DFT results

1. Cd3BN3 (space group No. 123), +2% uniaxial strain along [100], other dimensions held: PBEsol mean nearest-neighbor separation 1.894 Å, shortest B–neighbor distance in the first coordination shell 1.359 Å, longest B–neighbour distance in the first coordination sphere 1.359 Å